DFT results

Crystal, Space group, System, Functional, Result
orthorhombic Zn6SSe2Te3, "Pmm2, orthorhombic", -, PET-OMAD-S (machine-learned potential), lowest optical phonon at the zone centre (negative if imaginary) 40.07 cm⁻¹
trigonal Mg6SSeTe4, "P3m1, trigonal", -, MACE-MPA-0 (machine-learned potential), lowest optical phonon at the zone centre (negative if imaginary) 22.99 cm⁻¹
cubic UCo4In, "F-43m, cubic", -, PET-OMat-S (machine-learned potential), lowest optical phonon at the zone centre (negative if imaginary) 52.41 cm⁻¹
tetragonal Li4UO5, "I4/m, tetragonal", biaxially strained by +1.5% in the (001) plane, r2SCAN, lowest optical phonon at the zone centre (negative if imaginary) 146.2 cm⁻¹; mean electronic relative permittivity 3.937; long-wavelength refractive index (mean over directions) 1.984; birefringence (extraordinary less ordinary index) 0.063